Computed values

Ni7Zn [Fm-3m] / r2SCAN (remark: without LO-TO splitting) / highest zone-center phonon frequency: 307 cm-1